trigonal GaCuPdY3Mg3 (P3), neutral antisite gallium on the magnesium sublattice (Ga_Mg), 27-atom cell; r²SCAN; mean outward relaxation of the nearest neighbours around the defect -0.050 Å; maximum host-atom displacement 0.120 Å
hexagonal AlPtMn (P63/mmc), (11-20) surface plane, 4.3 Å film; r²SCAN; magnetic moment 1.40 μB/atom
monoclinic CuNi2Ru3 (C2); GGA-PBEsol; formation energy 0.17 eV atom⁻¹
Y6BS5 (C2/m), neutral S vacancy (site 1 of 3), 36-atom cell; r²SCAN; electronic density of states near the Fermi level (within about 0.4 eV) 0.321 states/eV per atom
tetragonal NiSr2O3Cl (P4/nmm), (100) surface plane, 5.7 Å film; r2SCAN+rVV10 (remark: doubtful: it includes the strain energy of another functional's geometry); surface energy 1.14 J/m²
Sb2SSeTe, lead atom occupying an antimony lattice site (Pb_Sb) (site 4 of 6) in a sheet, 1 in 18; optB86b-vdW (remark: doubtful: it includes the strain energy of another functional's geometry); substitutional energy 0.30 eV
tetragonal Ga2In2BAs5 (I-4m2), (100) surface plane, 7.9 Å film; r²SCAN; average distance from each atom to its closest neighbor 2.377 Å; slab thickness between the outermost nuclei 7.072 Å; minimum atomic pair distance r_min 2.042 Å
AgAs2 (P21/c), (100) surface, 11.7 Å film; DFT-LDA (remark: doubtful: it includes the strain energy of another functional's geometry); surface energy 0.47 J/m²
ZnAl2SnO6 (R3), neutral O vacancy (site 1 of 2), 40-atom cell, from the pure elements; MACE-MPA-0 (machine-learned potential); E_form 5.55 eV
tetragonal Ti8N4O (P-4m2), neutral titanium vacancy defect (v_Ti) (next to 3 N and 1 O), 26-atom cell; r²SCAN (remark: doubtful: the average over energy may be far from the value at the Fermi level itself, and can even change the other way); electronic density of states near the Fermi level (within about 0.4 eV) 0.554 states/eV per atom
hexagonal titanium monosulfide (P-6m2), aluminum atom occupying a titanium lattice site (Al_Ti), 1 in 18; PET-OMat-S (machine-learned potential); substitutional energy 2.58 eV
cubic InCa6O8 (Fm-3m), neutral antisite indium on the calcium sublattice (In_Ca), 30-atom cell; GGA-PBEsol; electronic density of states near the Fermi level (within about 0.4 eV) 0.470 states/eV per atom